{"formula": "amorphous indium gallium zinc oxide with an atomic ratio of In:Ga:Zn = 4:2:3", "case": "O atom (neighbours In at 2.11 Å (which has 5 O), In at 2.11 Å (5 O), In at 2.12 Å (5 O); 2.59 Å from the defect) at an O vacancy (charge +2; the missing O was bonded to 4 In; nearest metals In at 2.3 Å, In at 2.5 Å, In at 2.6 Å, Zn at 3.2 Å and In at 3.4 Å)", "xc": "r2SCAN", "remark": "not checked against measurements; a learned potential made the glass; without the cell's charged background, about 0.2 eV higher per unit of positive charge; with the core hole its sign may differ", "O 1s binding energy shift in the initial-state approximation, relative to the O mean in the pristine film [eV]": -0.03, "initial-state O 1s core-level shift (CLS) from the same atom's binding energy in the pristine structure [eV]": 0.37}
{"formula": "amorphous indium gallium zinc oxide with an atomic ratio of In:Ga:Zn = 3:1:1", "case": "O atom (bonded to 2 In and 1 Ga; 3.73 Å from the defect) at an O vacancy with one H 2.8 Å away (charge -1; as H on metal; the missing O was bonded to 3 In and 1 Ga; the metals nearest to the vacant site are Ga at 1.4 Å, In at 2.0 Å, In at 2.5 Å, In at 3.6 Å and Ga at 3.9 Å)", "xc": "r2SCAN", "remark": "not checked against measurements; a learned potential made the glass; metals trap two of the electrons, and in HSE06 such forms are almost never as stable as charge +1; without the cell's charged background, about 0.2 eV higher per unit of positive charge; with the core hole its sign may differ", "O 1s binding energy shift in the initial-state approximation, relative to the O mean in the pristine film [eV]": 0.02, "initial-state O 1s core-level shift (CLS) from the same atom's binding energy in the pristine structure [eV]": 0.06}